According to DFT (r2SCAN), strontium incorporated on the silicon sublattice (Sr_Si) in beta-carborundum (q = +2, spin state 2S = 2) has a displacement of Sr from the lattice site of 0.03 Å.